Simulation summary

## ordered GdNi4Sn0.5Ge0.5 (space group Immm, No. 71)
DFT-r2SCAN results
volume per atom: 14 Å³ per atom

## Ge2La2N2PdPt (space group P-4m2, No. 115)
PET-OMat-S (machine-learned potential) results
remark: without LO-TO splitting
highest Γ-point phonon frequency: 606 cm-1

## Se2Te4W3 (space group P-6m2, No. 187), (0001) plane strained biaxially by -1%
r2SCAN+rVV10 results
length of lattice vector a: 3.423 Å
c lattice constant: 21.66 Å
crystallographic density Dx: 9.218 g/cc
average nearest-neighbor distance: 2.658 Å
minimum first-shell coordination distance d_min of Se: 2.560 Å
first-shell Se bond distance (max.): 2.560 Å

## Mg2C (space group Fm-3m), -2% uniaxial strain along [111]
AM05 results
theoretical Eg: 0.6 eV

## Al3PtTi2 (space group R-3m, No. 166)
WC results
remark: doubtful: it includes the strain energy of another functional's geometry
enthalpy of formation: -0.7 eV per atom

## C12H8N2O4 (space group P-1, No. 2), under 4 GPa
HSE06+D3 results
theoretical minimum vertical band gap: 3.419 eV

## RbMnBi (space group P4/nmm)
DFT-HSE06 results
theoretical Eg: 1.1 eV

## Ga4N3P (space group R3m, No. 160)
r2SCAN+rVV10 results
enthalpy of formation: -0.5 eV per atom

## FeNiO8Sb2 (space group Cmmm, No. 65)
SevenNet-0 (machine-learned potential) results
polycrystalline shear modulus in the Voigt-Reuss-Hill approximation: 58.47 GPa
aggregate Young's modulus Y (VRH): 152.6 GPa
Poisson's ratio (Voigt–Reuss–Hill average): 0.305
polycrystalline longitudinal sound velocity: 5.974 km/s
transverse wave speed cT in a polycrystalline solid: 3.164 km/s
Debye temperature (elastic): 466.2 K

## Al3Ni5 (space group P3m1, No. 156), ferromagnetic configuration
RPA@PBEsol results
remark: doubtful: it includes the strain energy of another functional's geometry
enthalpy of formation: -0.1 eV per atom

## AsB8P6Sb (space group Amm2, No. 38)
GFN1-xTB (tight binding) results
effective mass of electrons: 0.48 m_0

## orthorhombic B4Fe, uniaxially strained by +2% along [010]
DFT-r2SCAN results
density of states within about 0.2 eV of the Fermi energy: 0.324 states/eV per atom
strain-induced change in total energy: 6.018 meV atom⁻¹
uniaxial stress σ (positive in tension): 13.80 GPa